AuTi5N4 [P63/mmc] was studied in r²SCAN, where its crystal density equals 7.42 g cm⁻³, its energy relative to competing phases equals 28 meV atom⁻¹, its cohesive energy (E_coh) equals 6.25 eV/atom and its electronic DOS g(EF) equals 0.65 per eV per atom.
orthorhombic NaCeFe₄As₄ [#65] was studied in r²SCAN, where its crystal density equals 6.07 g cm⁻³, its energy relative to competing phases equals 21 meV atom⁻¹, its cohesive energy (E_coh) equals 4.02 eV/atom and its electronic DOS g(EF) equals 0.14 per eV per atom.
monoclinic Cu₂₄Sb₈Te₃₂Cl [#8] (spin-restricted) was studied in r²SCAN+rVV10, where its crystal density equals 6.18 g cm⁻³, its cohesive energy (E_coh) equals 3.17 eV/atom and its electronic DOS g(EF) equals 0.282 per eV per atom.
Ga4GeSb2Se [I-42m] was studied in r²SCAN+rVV10, where its crystal density equals 5.39 g cm⁻³, its energy relative to competing phases equals 27 meV atom⁻¹ and its cohesive energy (E_coh) equals 3.31 eV/atom.